Task: estimate the DFT-r2SCAN result for rhombohedral LaAlH6 [R-3m].
Answer: bulk modulus B_0 69 GPa

Q: What does r2SCAN+rVV10 give for orthorhombic ordered Mg0.5Zn0.5Te [Pmn21]?
A: The bulk modulus B_0 is 45 GPa.

Task: estimate the r2SCAN+rVV10 result for hexagonal InHf3N2 [P63/mmc].
Answer: bulk modulus B_0 188 GPa

Task: estimate the DFT-r2SCAN result for tetragonal CaSc4Rh5 [P4/mmm].
Answer: bulk modulus B_0 126 GPa

Task: estimate the DFT-r2SCAN result for orthorhombic Mo16Ni31Os [Fmm2].
Answer: bulk modulus B_0 259 GPa

Q: What does DFT-r2SCAN give for triclinic RbC4O4N3H2 [P-1]?
A: The bulk modulus B_0 is 18 GPa.

Task: estimate the r2SCAN+U result for tetragonal ZnNiGeO4 [P4122].
Answer: bulk modulus B_0 193 GPa

Q: What does DFT-r2SCAN give for orthorhombic Dy2Rh2In [Immm]?
A: The bulk modulus B_0 is 111 GPa.